Calculated properties

SnGeSi(11-20) surface (space group P3m1), 6.2 Å film, hydrogen-capped | optB86b-vdW | theoretical direct gap Eg,dir: 1.413 eV
orthorhombic molybdenum(VI) oxide, ultrathin sheet, 1 layer | rev-vdW-DF2 | electron effective mass m*: 0.60 m0
beta-TaNO(001) surface, 5.1 Å film | AM05 | theoretical E_gap: 1.91 eV; vs lab value: bulk TaNO (P21/c): band gap 2.4 eV (powder, metal-loaded photocatalyst)
Heusler FeCo2Si, Ge_Si defect, 25% Ge | DFT-LDA (remark: doubtful) | mean density of states in a window of roughly ±0.4 eV centred on EF: 0.669 states/eV per atom | spin polarisation near the Fermi level: -41.34 %
SiC (silicon carbide) (space group Cm), B_C defect (next to 2 C and 2 Si), 1 in 15 | PET-OMat-S (machine-learned potential) | substitution energy E_sub: -1.57 eV
AlInS3 (space group R32) | PET-MAD-S 1.6 (machine-learned potential) | G_Hill: 40.19 GPa | modulus of elasticity (Hill average): 105.2 GPa | elastic constant C11: 153.4 GPa | elastic constant C12: 73.40 GPa | elastic constant C13: 56.82 GPa | elastic constant C33: 146.0 GPa
Pb2CGe (space group R3m) | r2SCAN+SOC (remark: doubtful: it includes the strain energy of another functional's geometry) | E_f: 1.00 eV per atom
AlGa2AsSb2 (space group Cm), Vac_Ga⁰ defect (site 3 of 4), 36-atom cell, from the pure elements | SevenNet-l3i5 (machine-learned potential) | energy of formation: 1.40 eV
β-molybdenum monoboride(001) surface (space group Cmcm), 7.7 Å film | DFT-LDA | surface energy γ: 4.12 J m⁻²
ordered Sr0.5Ca0.5H2(010) surface (space group Pmc2_1), 6.9 Å film | DFT (PBEsol) | film thickness t from the outermost nuclear positions: 5.406 Å | separation of the closest pair of atoms: 2.257 Å
ordered Na0.5Li0.5S(010) surface (space group C2/m), 9.2 Å film | DFT (PBE) | E_vac − E_CBM: 3.51 eV
GeCSi10 (space group Cm) | r2SCAN meta-GGA | G_Hill: 73.38 GPa | modulus of elasticity (Hill average): 177.5 GPa | highest Gamma-point phonon wavenumber of the calculated cell: 684.4 1/cm | Poisson's ratio (Hill): 0.209 | Vickers hardness HV from an empirical formula: 11.08 GPa | polycrystalline longitudinal elastic wave velocity vl: 8.565 km s⁻¹
rock-salt TiC (space group Fm-3m), (001) surface, 8.6 Å film | DFT (PBE) | mean density of states in a window of roughly ±0.2 eV centred on EF: 0.181 states/eV per atom
In2GaN3 (space group P-3m1) | PET-OMAD-S+D3(BJ) (machine-learned potential) | atomic volume: 11.3 Å^3/atom
PtCoSi2 (space group Pmc2_1), In_Si defect (next to 4 Co, 2 Pt and 2 Si), 12.5% In | DFT (PBE) | mean density of states in a window of roughly ±0.4 eV centred on EF: 0.334 states/eV per atom
GeSb2Te4 (space group R3m), sheet, 2 layers | DFT-LDA (remark: doubtful) | workfunction: 5.37 eV
SbVS4 (space group P2/m), sheet, 2 layers | PBE+D3(BJ) (remark: doubtful) | workfunction: 5.62 eV
GaScMgO4(11-20) surface (space group R3m), 4.9 Å film | r2SCAN meta-GGA | surface energy γ: 1.49 J m⁻²
Sn5MgO6, ultrathin sheet | DFT (PBE) (remark: doubtful) | VBM depth below vacuum: 5.36 eV
Ni2Ga2S4BrCl3, sheet | DFT (PBEsol) | net spin moment: 0.01 μ_B/atom
ordered Ga0.4Al0.6As (space group Cm) | PET-OMat-S (machine-learned potential) | E_f: -0.42 eV per atom
ordered NaCl0.6Br0.4(100) surface (space group C2/m), 4.5 Å film | MACE-MPA-0+D3(BJ) (machine-learned potential) | surface energy γ: 0.34 J m⁻²
bcc chromium metal | DFT (PBE) (remark: doubtful) | mean density of states in a window of roughly ±0.4 eV centred on EF: 0.767 states/eV per atom | direction-averaged Drude plasma frequency: 7.074 eV | orientation-averaged ρλ product: 5.934 10⁻¹⁶ Ω m²
ordered BiBr0.5I2.5 (space group Cm) | PBE+D3(BJ) (remark: without LO-TO splitting) | highest-frequency Γ mode without LO–TO splitting: 143 1/cm
SnPtS4 (space group C2/m) | PET-OMat-S+D3(BJ) (machine-learned potential) (remark: without LO-TO splitting) | highest-frequency Γ mode without LO–TO splitting: 336 1/cm
TaVO4 (space group Pmn2_1) | DFT-LDA | mean density of states in a window of roughly ±0.4 eV centred on EF: 0.419 states/eV per atom | spin polarisation near the Fermi level: 60.81 % | highest spin moment of any atom: 1.252 Bohr magnetons
α-Al2O3 (space group R-3c), (0001) surface, 6.6 Å film | PBEsol+D3(BJ) | VBM depth below vacuum: 6.89 eV
SnSi5 (space group P3m1), (11-20) surface, 4.0 Å film, hydrogen-capped | PET-MAD-S 1.6 (machine-learned potential) | surface energy referenced to the bulk and molecular H2: 0.216 J m⁻²
Ge3C (space group P-4m2), Vac_Ge⁰ defect (next to 2 C and 2 Ge), 32-atom cell | DFT (PBE) | mean density of states in a window of roughly ±0.4 eV centred on EF: 0.245 states/eV per atom
ScIn2AlN4 (space group Cmmm) | PET-OMat-S (machine-learned potential) | highest Gamma-point phonon wavenumber of the calculated cell: 608.1 1/cm
Al6As4SbP (space group C222), Te_As defect (site 2 of 2), 12.5% Te | DFT (PBEsol) | theoretical largest energy gap near the Fermi level: 0.924 eV | theoretical energy gap between occupied and unoccupied states: 0.000 eV
MoWTa(11-20) surface (space group P3m1), 11.3 Å film | MACE-MPA-0 (machine-learned potential) | surface energy γ: 3.01 J m⁻²